A Ga atom (bonded to 5 O; 3.71 Å from the defect) at an O vacancy (charge +2; the missing O was bonded to 1 Ga and 3 Zn; nearest metals Ga at 2.3 Å, Zn at 2.6 Å, Zn at 3.1 Å, Zn at 3.5 Å and Ga at 3.6 Å) in low-density amorphous InGaZnO4 (5.53 g/cm³) was studied in r²SCAN (remark: such values missed their lab check; a learned potential made the glass), where its C_Q(⁷¹Ga) equals -11.2 MHz and its asymmetry parameter of the nuclear quadrupole interaction equals 0.39.